Computed values

(Be, Zr) co-doped layered hexagonal GaN with 4.17% Be and 4.17% Zr on the cation sites, layers held flat (zero stress, one Ga₄₄Be₂Zr₂N₄₈ special quasirandom structure (SQS)) was studied in HSE06 on r2SCAN+rVV10 geometries (remark: this method missed its lab check), where its calculated band-gap energy (counting any defect levels) equals 2.70 eV.